The Y_Zr–H_i center in zircon-type ZrSiO4 (charge 0, atom: Y with 8 O at 2.20 to 2.52 Å, part of the defect) was studied in HSE06 ΔSCF on r2SCAN geometries (remark: such values missed their lab check, which had only other elements), where its core-level Y 3d binding-energy shift (relative to Y on Zr's site at charge -1) equals 0.50 eV. Within HSE06 ΔSCF on r2SCAN geometries, the Lu_Hf–Y_Hf center in monoclinic HfO2 (charge 0, atom: Y with 7 O at 2.16 to 3.02 Å, part of the defect) (remark: such values missed their lab check, which had only other elements) is found to have a core-level Y 3d binding-energy shift (relative to Y on Hf's site at charge -1) of 0.57 eV. Within PBEsol ΔSCF on r2SCAN geometries, a vanadium atom occupying an yttrium lattice site in cubic Y2O3 (charge +2, on the Y site with 6 O at 2.25 to 2.33 Å, atom: Y with 6 O at 2.21 to 2.54 Å, 4.0 Å from the defect) (remark: such values missed their lab check, which had only other elements) is found to have a core-level Y 3d binding-energy shift (relative to the same site in the perfect crystal) of 0.69 eV and a core-level Y 3d binding-energy shift (relative to the mean over Y's sites in the perfect crystal) of 0.67 eV.